Computed values

c-boron nitride, +2.4% uniaxial strain along [001] / r2SCAN / strain energy per atom 7.755 meV atom⁻¹ / uniaxial stress (tension positive) 18.19 GPa
hexagonal zinc monosulfide, +0.8% biaxial strain in the (0001) plane / Stillinger-Weber (force field) / strain energy per atom 0.732 meV atom⁻¹ / average of the two in-plane principal stresses (tension taken as positive) 0.736 GPa